Calculated properties

With rev-vdW-DF2, we obtain for O transfer to the surface (MoO2Br2* → MoOBr2* + O*) on the Si-terminated Mo3Si(110) slab with a preadsorbed H layer of 14.8 atoms nm⁻² (1.35 nm² cell) (remark: this method missed its lab check on clean surfaces' barriers; the layer rearranges into a higher form than its reference, and a lower one may exist; the barrier may be too high, as the path starts above the reactants' lowest state) an activation energy from the adsorbed reactant of 1.32 eV.
With RPBE//rev-vdW-DF2, we obtain for the surface reaction CH3CHCH2_ads → CH2CHCH2_ads + H_ads on TiN(100), N/Ti termination (remark: the reactant is unbound in this method, so this means little) an activation energy from the adsorbed reactant of 1.27 eV.
Calculations on the reaction Cu(P(CH3)3)(Cp)* → Cu(P(CH3)3)* + (Cp)* on Al-terminated θ-CuAl2(001) precovered with 6.0 C2H5 per nm² (1.83 nm² cell) with rev-vdW-DF2 (remark: this method missed its lab check on clean surfaces' barriers; the surface itself rearranges; it may split as it lands; the saddle has no imaginary mode on a rigid slab; the layer rearranges into a higher form than its reference, and a lower one may exist; the search may have missed a lower arrangement of the layer; getting through the layer probably has a higher barrier) yield an activation energy from the adsorbed reactant of 2.10 eV.
Calculations on CoCl2(ad) → CoCl(ad) + Cl(ad) on Co/Si-terminated CoSi(100) precovered with 15.4 × 10¹⁴ H atoms/cm² (1.17 nm² cell) with RPBE//rev-vdW-DF2 (remark: the barrier may be too high, as the path starts above the reactants' lowest state) yield an activation energy from the adsorbed reactant of 0.63 eV, an apparent activation barrier, referenced to the gas-phase reactant of -0.87 eV and a ΔΔE_TS (covered − clean, each vs. gas phase) of 1.24 eV.
Calculations on CH3CH2CH2CH3(ads) → CH3CH2CH2CH2(ads) + H(ads) on TiSi(210) (Si termination, b < c < a setting) with rev-vdW-DF2 (remark: this method missed its lab check) yield an activation energy from the adsorbed reactant of 1.13 eV and an apparent activation barrier, referenced to the gas-phase reactant of 0.64 eV.
With optB88-vdW//rev-vdW-DF2, we obtain for the dissociation of Al(CH3)2Cl* into Al(CH3)Cl* and CH3* on the Al-terminated RuAl(100) slab precovered by PF3 at 1.9 per nm² (1.07 nm² cell) (remark: the same calculation in rev-vdW-DF2 missed its lab check on clean surfaces' barriers; an adsorbed state may be short-lived; the surface itself rearranges) an activation energy from the adsorbed reactant of 0.70 eV.
With RPBE//rev-vdW-DF2, we obtain for the reaction cyclo[C(CH3)(SiCl3)CHCHCHCH]* → (MeCp)* + SiCl3* on Sc/Si-terminated ScSi(010) (axes c < a < b) (remark: the path may rise further; the barrier may be far too high, as the path may not begin at the reactant's lowest pose; only an estimate, as no saddle converged; the reactant is unbound in this method, so this means little) an activation energy from the adsorbed reactant of 0.26 eV.
Calculations on H2O* → OH* + H* on Ir(111) with 2.5 Me-amd per nm² (1.61 nm² cell, Me-amd: N,N'-dimethylacetamidinate) with rev-vdW-DF2 (remark: this method missed its lab check on clean surfaces' barriers) yield an activation energy from the adsorbed reactant of 0.80 eV, a reverse activation energy relative to the separately adsorbed products of 0.55 eV and an apparent activation barrier, referenced to the gas-phase reactant of 0.24 eV.
Calculations on the reaction Ti(CH3)Cl2* → TiCl2* + CH3* on Si/Ti-terminated Ti5Si3(0001) with RPBE//rev-vdW-DF2 (remark: the program warned about an electronic state) yield an activation energy from the adsorbed reactant of 0.71 eV.
With rev-vdW-DF2, we obtain for CH3* → CH2* + H* on the Al-terminated Ni2Al3(10-11) surface (remark: this method missed its lab check) an activation energy from the adsorbed reactant of 1.44 eV.
With rev-vdW-DF2, we obtain for SiHCl* → SiH* + Cl* on Rh(100) (remark: this method missed its lab check; the saddle is mainly another motion than the bond's breaking) an activation energy from the adsorbed reactant of 0.01 eV.
Calculations on the reaction CoCp(CO)2* → Co(cyclo[CCHCHCHCH])(CO)2* + H* on Si-terminated CoSi2(111) precovered with 6.1 I per nm² (1.49 nm² cell) with RPBE//rev-vdW-DF2 (remark: the layer rearranges into a higher form than its reference, and a lower one may exist; the search may have missed a lower arrangement of the layer; the reactant is unbound in this method, so this means little) yield an activation energy from the adsorbed reactant of 3.30 eV.
Calculations on the reaction Mo((CH3)3CN)2(N(CH3)2)2* → Mo(CH3C(CH2)(CH3)N)((CH3)3CN)(N(CH3)2)2* + H* on Mo(321) precovered with 3.0 N(CH3)2 per nm² (1.67 nm² cell) with RPBE//rev-vdW-DF2 (remark: the program warned about an electronic state; an adsorbed state may be short-lived; the reactant is unbound in this method, so this means little) yield an activation energy from the adsorbed reactant of 5.98 eV.
Calculations on the reaction Ni(iPr-dad)2* → Ni(iPr-dad)* + iPr-dad* on Ni/Si-terminated NiSi(111) precovered with 2.6 H per nm² (1.54 nm² cell, iPr-dad: 1,4-diisopropyl-1,4-diazabutadiene) with rev-vdW-DF2 (remark: this method missed its lab check on clean surfaces' barriers; the layer rearranges into a higher form than its reference, and a lower one may exist; DFT didn't follow the whole path; the saddle is mainly another motion than the bond's breaking) yield an activation energy from the adsorbed reactant of 0.96 eV.
Calculations on CH3CH2OH* → CH3CHOH* + H* on Ru(0001) with 3.1 Me-amd per nm² (1.59 nm² cell, Me-amd: N,N'-dimethylacetamidinate) with optB88-vdW//rev-vdW-DF2 (remark: the same calculation in rev-vdW-DF2 missed its lab check on clean surfaces' barriers) yield an activation energy from the adsorbed reactant of 1.18 eV, a reverse activation energy relative to the separately adsorbed products of 0.74 eV and an apparent activation barrier, referenced to the gas-phase reactant of 0.65 eV.
Calculations on the surface reaction Si2H6(ads) → 2 SiH3(ads) on Si-terminated tetragonal MoSi2(112) with 16.9 F per nm² coadsorbed (1.24 nm² cell) with r2SCAN+rVV10//rev-vdW-DF2 (remark: the same calculation in rev-vdW-DF2 missed its lab check on clean surfaces' barriers; the surface itself rearranges; the layer has a lower arrangement that the search missed; the layer rearranges into a higher form than its reference, and a lower one may exist; may include a further rebuilding of the surface; only an estimate, as no saddle converged) yield an activation energy from the adsorbed reactant of 4.30 eV.